Calculated properties

- InZn [Pm-3m]: r²SCAN DOS within ~0.2 eV of E_F 0.385 states/eV per atom, avg. Fermi velocity v_F 16.53 10⁵ m/s, C11 44.69 GPa, C12 56.03 GPa, C44 -1.36 GPa